Simulation summary

Sr3CoPtO6 [R-3c] / GGA-PBEsol / largest spin moment on one atom: 2.485 μB
TiMoSTe3 [P3m1], neutral S antisite on the Mo site (S_Mo), 54-atom supercell / rVV10 / largest spin moment on one atom: 0.109 μB
Sc2MnTiO6 [R3] / MS1 / largest spin moment on one atom: 4.460 μB
MnCd15As32 [I222] / GGA-PBEsol / largest spin moment on one atom: 4.188 μB
U2SiGeO8 [I-4] / r²SCAN / largest spin moment on one atom: 1.736 μB
LaTlSe2 [R-3m], neutral Se-on-Tl antisite, 28-atom cell / r²SCAN (remark: doubtful: two programs disagree under PBEsol) / largest spin moment on one atom: 1.269 μB
Rb2MnHgCl6 [Fm-3m], (100) slab, 10.8 Å thick film / r²SCAN+rVV10 (remark: not the ground state) / largest spin moment on one atom: 4.478 μB
Ba2TiSnO6 [Fm-3m], neutral Ti self-interstitial (Ti_i), 40-atom supercell / HLE16 / largest spin moment on one atom: 0.891 μB
wurtzite magnesium selenide [P63mc], substitutional C impurity at the Se site (C_Se), on 1 of 24 sublattice sites / PBEsol+D3 (remark: doubtful: differences from other cells or methods may come from unequal k-meshes, smearings or other settings) / largest spin moment on one atom: 1.226 μB
Eu2O2S [P-3m1], (10-11) surface, 11.9 Å film / HISS / largest spin moment on one atom: 5.948 μB
MgMoF6 [R-3] / M06-SX / largest spin moment on one atom: 1.754 μB
neptunyl fluoride [R-3m] / LDA+U / largest spin moment on one atom: 1.133 μB
Mn2CoAl [F-43m] / vdW-DF-cx (remark: doubtful: the moment doesn't fit the electron count, so bands are partly filled on this k-mesh) / largest spin moment on one atom: 3.126 μB
europium hydride bromide [P4/nmm] / GGA-PBEsol / largest spin moment on one atom: 6.721 μB
GdCuO2, film, in (11-20) orientation,, ~7 Å thick, indexed on the ordered crystal's axes, outermost Gd replaced by La / r²SCAN / largest spin moment on one atom: 6.895 μB
vacancy-ordered double perovskite Cs2TeBr6 [Fm-3m], neutral Cs vacancy, 36-atom cell / GGA-PBEsol (remark: doubtful: the cell's symmetry or starting geometry may have kept it from a lower structure) / largest spin moment on one atom: 0.032 μB
NbSi26C27 [F-43m] / MS-B86bl (remark: doubtful) / largest spin moment on one atom: 0.068 μB
LiVSi2O6 clinopyroxene [C2/c], (001) slab, 7.4 Å thick film / HSE / largest spin moment on one atom: 1.805 μB
FeCoPt2O6 [Cmmm] / HSE / largest spin moment on one atom: 3.703 μB
BaSr2RhO5 [Immm], (100) surface, 5.7 Å film / HSE / largest spin moment on one atom: 1.445 μB
MgNd2TiO6 [P21/c], (010) surface, 8.4 Å film / GGA-PBEsol / largest spin moment on one atom: 2.880 μB
NiMoF6 [R-3], neutral H interstitial (H_i), 32-atom supercell / r²SCAN+rVV10 (remark: doubtful: the result may have an error that comes from the set-up or the analysis) / largest spin moment on one atom: 1.725 μB
PbMn2O6 [P-31m], (11-20) slab, 9.8 Å thick film / HSE12s (remark: not the ground state) / largest spin moment on one atom: 2.776 μB
NaMn3O6 [C2/m] / HSE / largest spin moment on one atom: 2.803 μB